With r2SCAN+rVV10, we obtain for the (100) surface of BaP (space group Fm-3m) a work function Φ of 3.2 eV.
Calculations on a (100) slab of NaCl-type ThGe with r2SCAN+rVV10 yield a work function Φ of 4.0 eV.
Calculations on a (021) slab of NaPd3H2 (space group Cmmm, No. 65) with r2SCAN+rVV10 yield a work function Φ of 3.8 eV.
Calculations on the (001) surface of BaNi2Ge2 (space group I4/mmm) (no spin) with PBE yield a work function Φ of 1.4 eV.
With r2SCAN, we obtain for the (101) surface of LaPt2Sn2 (space group P4/nmm) a work function Φ of 3.4 eV.
Calculations on a (010) slab of SrTh2Pt3 (space group Cmcm, No. 63) with PBE yield a work function Φ of 2.4 eV.
As measured, W2C (phase not stated) has a work function of 4.58 eV (Richardson constant 190 A/cm2K2). With r2SCAN, we obtain for the (10-11) surface of W2C (space group P-31m) a work function Φ of 4.0 eV.
Calculations on the (110) surface of Ni2ZrSn (space group Fm-3m) (no spin) with PBE yield a work function Φ of 4.0 eV.
With PBE, we obtain for a (001) slab of ordered Ba0.5Ca0.5Si (space group Pmmn, No. 59) a work function Φ of 1.9 eV.
Calculations on a (10-12) slab of Lu2In (space group P6_3/mmc, No. 194) with PBE yield a work function Φ of 3.6 eV.
With r2SCAN, we obtain for a (0001) slab of LiThCu2P2 (space group P-3m1, No. 164) a work function Φ of 2.6 eV.
Calculations on the (210) surface of Ir2Si (space group Fm-3m) with PBE yield a work function Φ of 5.3 eV.
With r2SCAN+rVV10, we obtain for the (210) surface of BaIrP (space group P213) a work function Φ of 3.1 eV.
Calculations on a (100) slab of CaPtZnSi2 (space group I4mm, No. 107) with r2SCAN yield a work function Φ of 4.2 eV.
With PBE, we obtain for a (001) slab of KCaAl6Si2 (space group P4/mmm, No. 123) a work function Φ of 1.9 eV.
Calculations on a (001) slab of RbLaRu4As4 (space group P4/mmm, No. 123) with PBE yield a work function Φ of 1.2 eV.
Calculations on the (001) surface of LiAlGe (space group P4/nmm) with r2SCAN yield a work function Φ of 2.9 eV.
Calculations on the (111) surface of LaNiSi2 (space group Cmcm) (no spin) with r2SCAN yield a work function Φ of 3.8 eV.
With r2SCAN+rVV10, we obtain for a (100) slab of SrLaNi4 (space group F-43m, No. 216) (spin-paired calculation) a work function Φ of 2.7 eV.
With r2SCAN, we obtain for a (110) slab of Heusler YPd2In a work function Φ of 3.6 eV.
With r2SCAN, we obtain for a (001) slab of LaNi2In (space group Pmma, No. 51) (spin-paired calculation) a work function Φ of 3.6 eV.
Calculations on a (001) slab of SrLa3Sb2 (space group P4/nmm, No. 129) with PBE yield a work function Φ of 2.1 eV.
With r2SCAN, we obtain for a (11-22) slab of Hf3Nb2Ga3 (space group P6_3/mcm, No. 193) a work function Φ of 4.0 eV.
With r2SCAN, we obtain for a (001) slab of MgAu8 (space group C2/m, No. 12) a work function Φ of 5.2 eV.
With r2SCAN, we obtain for the (0001) surface of Hf2CS MAX phase (space group P63/mmc) a work function Φ of 5.2 eV.
With r2SCAN, we obtain for a (0001) slab of Li2Lu2Cu2P3 (space group P-3m1, No. 164) a work function Φ of 2.4 eV.
With r2SCAN+rVV10, we obtain for a (10-10) slab of La2In (space group P6_3/mmc, No. 194) a work function Φ of 3.1 eV.
With r2SCAN, we obtain for a (100) slab of PdAsS (space group P2_13, No. 198) a work function Φ of 5.1 eV.
With r2SCAN, we obtain for a (001) slab of TiPtAu (space group P4/nmm, No. 129) a work function Φ of 4.9 eV.
Calculations on the (170) surface of W3B (space group Cmcm) with r2SCAN yield a work function Φ of 4.9 eV.
With r2SCAN+rVV10, we obtain for a (0001) slab of MoN2 (space group P-6m2, No. 187) a work function Φ of 6.8 eV.
With r2SCAN, we obtain for a (101) slab of YRhSb (space group Pnma, No. 62) a work function Φ of 3.3 eV.